* solid Mn(C3HF4)(CO)5 (C3HF4 has SMILES FC(F)=[C-]C(F)F), molecular crystal, space group P21/c, 4 formula units per primitive cell: rev-vdW-DF2 (remark: this method missed its lab check on differences between like compounds; this functional's sublimation energies depend on the pseudopotentials) static sublimation energy without vibrational contributions 82.3 kJ mol⁻¹, heat of sublimation at 298 K 77.2 kJ mol⁻¹, energy cost of breaking up the lattice into free molecules without geometry relaxation 84.7 kJ mol⁻¹, molecular relaxation energy (gas-phase minimum minus isolated molecule at its crystal geometry) -2.4 kJ mol⁻¹